## amorphous HfO2 surface bearing 6.7 OH groups per nm², (cyclopentadienyl)tris(dimethylamido)hafnium adsorbed on a full inhibitor layer of 1-hexyne (bound by BuCCH + OH* → C6H9* + H2O; 5.0 per nm²), less one molecule per cell,, 1.19 nm² cell
transition-state theory on HSE06-D3(BJ)//r2SCAN+rVV10 results
remark: not checked against measurements; one patch of a glass that a learned potential made; with estimated vibrations
molecular desorption activation energy from the local Arrhenius slope at 250 °C: 0.71 eV
log10(k_des/s⁻¹) for molecular desorption at 150 °C: 10.6
log10(k_des/s⁻¹) for molecular desorption at 250 °C: 12.2